Simulation summary

With rev-vdW-DF2, we obtain for the band of the torsion of OH bonded to Si (mixed with the bend of OH bonded to Hf and Zr; one mode per cell) at the reacting site after the step Zr-O-H* + HfCl4 → Zr-O-HfCl3* + HCl (earlier: ZrCl4 binds at O-H and loses Cl as HCl, then H2O replaces the grafted group's Cl with OH, releasing HCl (three times)) on alpha-cristobalite SiO2 (101) surface carrying 4.9 × 10¹⁴ single silanols/cm² (1.6 nm² per periodic cell) (remark: such values missed their lab check in r2SCAN+rVV10; the product may have lower forms; less sure, as it couples to atoms that were held) a harmonic vibrational wavenumber ν̃ of 503 cm^-1.